Computed values

* ZnInGaO4 (R3m, no. 160), Nb-for-In substitution, ordered model, charge +2, no free-carrier scattering, 1e20 defects/cm³, averaged over directions: HSE06 (partly with r²SCAN force constants) + T-matrix and Boltzmann transport (remark: the same calculation in r2SCAN missed its lab check on dopants that give free carriers; the defect's scattering is probably a little low; the change in the bonds probably reaches beyond the atoms calculated; the real, disordered material conducts heat much less well; probably a little high, from the phonon mesh) decrease in the lattice contribution to the thermal conductivity at 300 K 20 %, 300 K thermal resistivity rise due to defects 10 m K/kW